Formula & System & Method & Remark & Result \\
\hline
amorphous In-Zn oxide (In:Zn = 1:3) & Zn atom (neighbours O at 1.83, 1.86 and 1.97 Å; nearest metal Zn at 2.91 Å; 2.24 Å from the defect) at an O vacancy (charge +2; the missing O was bonded to 1 In and 3 Zn; nearest metals Zn at 2.2 Å, Zn at 2.4 Å, Zn at 2.4 Å, In at 2.6 Å and Zn at 3.1 Å) & HSE06 ΔSCF on r2SCAN geometries & not checked against measurements; a learned potential made the glass; without the cell's charged background, about 0.2 eV higher per unit of positive charge & Zn 2p binding energy relative to the average for zinc in the defect-free film 0.76 eV \\
amorphous SiO2 on amorphous InGaZnO4 (model 2) & Zn atom (bonded to 2 O at 1.91 to 1.93 Å and 1 N at 1.92 Å; bonded to the added N; 1.0 Å into the amorphous InGaZnO4 from the interface) at an O vacancy with 2 N in place of 2 O beside it (charge 0; 2.6 Å into the amorphous InGaZnO4 from the interface) in a stack & PBEsol ΔSCF on HSE06 geometries & atoms' shifts narrowly missed their lab check; one small model of the interface; includes a wider rearrangement of the stack; atoms move off their sites & Zn 2p chemical shift from the average binding energy in the bulk-like region of the amorphous InGaZnO$_{4}$ in the absence of the defect 0.03 eV; initial-state part of ΔE$_{B}$(Zn 2p) w.r.t. the mean E$_{B}$ of interior sites in amorphous InGaZnO$_{4}$ with the defect absent 0.14 eV; core-hole relaxation contribution to the Zn 2p chemical shift vs. the defect-free a-InGaZnO$_{4}$ interior average -0.11 eV \\
amorphous In-Zn oxide (In:Zn = 1:5) & Zn atom (neighbours O at 1.90, 1.92, 1.95 and 2.33 Å; nearest metal Zn at 2.81 Å; 2.64 Å from the defect) at an O vacancy (charge +2; the missing O was bonded to 2 In and 2 Zn; nearest metals In at 2.4 Å, In at 2.5 Å, Zn at 2.6 Å, Zn at 2.6 Å and Zn at 3.4 Å) & LAK ΔSCF on r2SCAN geometries & not checked against measurements; a learned potential made the glass; without the cell's charged background, about 0.2 eV higher per unit of positive charge & Zn 2p binding energy relative to the average for zinc in the defect-free film 0.41 eV \\
amorphous In-Ga-Zn-O (In:Ga:Zn = 2:1:2) & Zn atom (neighbours O at 1.90, 1.97 and 1.99 Å; H at 1.84 Å; nearest metal In at 2.97 Å; 1.84 Å from the defect) at an O vacancy holding two H (charge +2; as one H on metal and a hydroxyl; the missing O was bonded to 3 In and 1 Zn; nearest metals Zn at 1.9 Å, In at 2.1 Å, In at 2.2 Å, Ga at 3.7 Å and In at 3.8 Å) & r2SCAN ΔSCF & not checked against measurements; a learned potential made the glass; without the cell's charged background, about 0.2 eV higher per unit of positive charge & Zn 2p binding energy relative to the average for zinc in the defect-free film 0.70 eV \\
amorphous Ga-Zn-O with Ga:Zn = 1:5 & Zn atom (neighbours O at 2.00, 2.01, 2.02 and 2.16 Å; H at 1.77 Å; nearest metal Zn at 2.92 Å; 1.77 Å from the defect) at interstitial H (charge -1; as H on metal; nearest metals Zn at 1.8 Å, Zn at 1.8 Å, Zn at 2.6 Å, Zn at 2.8 Å and Zn at 2.8 Å) & LAK ΔSCF on r2SCAN geometries & not checked against measurements; a learned potential made the glass; usually not the lowest form at this charge; without the cell's charged background, about 0.2 eV higher per unit of positive charge & Zn 2p binding energy relative to the average for zinc in the defect-free film -0.46 eV \\
InGaZnO$_{4}$ with an amorphous structure & Zn atom (neighbours O at 1.90, 1.94 and 2.14 Å; H at 1.62 Å; nearest metal Ga at 3.05 Å; 1.62 Å from the defect) at interstitial H (charge -1; as H on metal; nearest metals Zn at 1.6 Å, In at 1.9 Å, Zn at 2.5 Å, Ga at 3.5 Å and Ga at 3.5 Å) & r2SCAN ΔSCF & not checked against measurements; a learned potential made the glass; usually not the lowest form at this charge; without the cell's charged background, about 0.2 eV higher per unit of positive charge & Zn 2p binding energy relative to the average for zinc in the defect-free film -0.03 eV \\
amorphous Ga-Zn-O with Ga:Zn = 1:2 & Zn atom (with a share of the trapped electrons; neighbours O at 1.94, 2.02 and 2.20 Å; nearest metal Ga at 2.60 Å; 1.49 Å from the defect) at an O vacancy (charge 0; the missing O was bonded to 1 Ga and 3 Zn; nearest metals Zn at 1.5 Å, Ga at 1.7 Å, Zn at 2.2 Å, Zn at 2.2 Å and Zn at 3.3 Å) & HSE06 ΔSCF on r2SCAN geometries & not checked against measurements; a learned potential made the glass & Zn 2p binding energy relative to the average for zinc in the defect-free film -0.13 eV \\
amorphous Ga-Zn oxide (Ga:Zn = 2:1) & Zn atom (neighbours O at 1.93, 1.97 and 2.05 Å; H at 1.63 Å; nearest metal Ga at 2.71 Å; 1.63 Å from the defect) at interstitial H (charge -1; as H on metal; nearest metals Zn at 1.6 Å, Ga at 1.9 Å, Ga at 2.9 Å, Ga at 2.9 Å and Ga at 3.0 Å) & r2SCAN ΔSCF & not checked against measurements; a learned potential made the glass; usually not the lowest form at this charge; without the cell's charged background, about 0.2 eV higher per unit of positive charge & Zn 2p binding energy relative to the average for zinc in the defect-free film -0.33 eV \\
amorphous In-Ga-Zn-O (In:Ga:Zn = 5:1:6) & Zn atom (neighbours O at 1.97, 2.00 and 2.08 Å; H at 1.66 Å; nearest metal Zn at 3.00 Å; 1.66 Å from the defect) at an O vacancy holding one H (charge -1; as H on metal; the missing O was bonded to 1 In, 1 Ga and 2 Zn; nearest metals Ga at 1.5 Å, Zn at 1.9 Å, In at 2.0 Å, Zn at 2.7 Å and Zn at 2.8 Å) & LAK ΔSCF on r2SCAN geometries & not checked against measurements; a learned potential made the glass; it may ionize in a larger cell; metals trap two of the electrons, and in HSE06 such forms are almost never as stable as charge +1; without the cell's charged background, about 0.2 eV higher per unit of positive charge & Zn 2p binding energy relative to the average for zinc in the defect-free film 0.08 eV \\
amorphous In-Zn oxide (In:Zn = 1:2) & Zn atom (with a share of the trapped electrons; neighbours O at 1.88 and 1.95 Å; nearest metal Zn at 2.44 Å; 2.88 Å from the defect) at an O vacancy holding one H (charge -1; as H on metal; the missing O was bonded to 4 Zn; nearest metals Zn at 1.8 Å, Zn at 1.8 Å, Zn at 2.0 Å, Zn at 2.1 Å and Zn at 2.9 Å) & r2SCAN ΔSCF & not checked against measurements; a learned potential made the glass; it may ionize in a larger cell; metals trap two of the electrons, and in HSE06 such forms are almost never as stable as charge +1; without the cell's charged background, about 0.2 eV higher per unit of positive charge & Zn 2p binding energy relative to the average for zinc in the defect-free film 0.14 eV \\
amorphous In-Ga-Zn-O (In:Ga:Zn = 1:4:1) & Zn atom (with a share of the trapped electrons; neighbours O at 1.90, 1.96 and 2.10 Å; nearest metal In at 2.61 Å; 3.37 Å from the defect) at interstitial H (charge -1; as a hydroxyl; nearest metals Ga at 2.2 Å, Ga at 2.7 Å, Ga at 2.7 Å, Ga at 2.8 Å and In at 3.0 Å) & LAK ΔSCF on r2SCAN geometries & not checked against measurements; a learned potential made the glass; metals trap two of the electrons, and in HSE06 such forms are almost never as stable as charge +1; includes a lasting rearrangement of the glass; without the cell's charged background, about 0.2 eV higher per unit of positive charge & Zn 2p binding energy relative to the average for zinc in the defect-free film -0.46 eV \\
amorphous In-Ga-Zn-O (In:Ga:Zn = 1:1:2) & metal atom (of those within 4 Å) whose 1s level changes most at an O vacancy (charge +2) & r2SCAN ΔSCF & not checked against measurements; a learned potential made the glass; without the cell's charged background, about 0.2 eV higher per unit of positive charge; some sites include a lasting rearrangement of the glass & mean shift in Zn 2p core-electron binding energy (ΔCEBE) across 22 sites where the atom is zinc, measured from that element's average in the defect-free film 0.71 eV; lower end of the range of Zn 2p binding-energy shifts ΔE$_{b}$ at 22 Zn sites (zero at the Zn mean of the film without defects) -0.14 eV; highest Zn 2p core-level shift among 22 Zn sites, relative to the mean Zn 2p binding energy of the defect-free film 1.03 eV; mean Zn 2p core-level binding-energy shift over the 18 sites bonded to 3 O (relative to the Zn mean in the defect-free film) 0.78 eV; mean Zn 2p core-level binding-energy shift over the 3 sites bonded to 4 O (relative to the Zn mean in the defect-free film) 0.45 eV \\
amorphous Ga-Zn oxide (Ga:Zn = 1:1) & Zn atom (neighbours O at 1.91, 1.92, 1.99 and 2.13 Å; nearest metal Zn at 2.77 Å; 3.87 Å from the defect) at an O vacancy (charge +2; the missing O was bonded to 3 Ga; nearest metals Ga at 1.8 Å, Ga at 2.2 Å, Ga at 2.5 Å, Zn at 2.9 Å and Zn at 3.8 Å) & r2SCAN ΔSCF & not checked against measurements; a learned potential made the glass; includes a lasting rearrangement of the glass; without the cell's charged background, about 0.2 eV higher per unit of positive charge & Zn 2p binding energy relative to the average for zinc in the defect-free film 0.31 eV \\
amorphous In-Zn-O with In:Zn = 2:1 & Zn atom (neighbours O at 1.91, 1.92, 1.93 and 2.16 Å; nearest metal Zn at 2.71 Å; 2.91 Å from the defect) at an O vacancy (charge +2; the missing O was bonded to 3 In and 1 Zn; nearest metals In at 2.3 Å, In at 2.5 Å, In at 2.6 Å, In at 2.8 Å and Zn at 2.9 Å) & HSE06 ΔSCF on r2SCAN geometries & not checked against measurements; a learned potential made the glass; includes a lasting rearrangement of the glass; without the cell's charged background, about 0.2 eV higher per unit of positive charge & Zn 2p binding energy relative to the average for zinc in the defect-free film 0.09 eV \\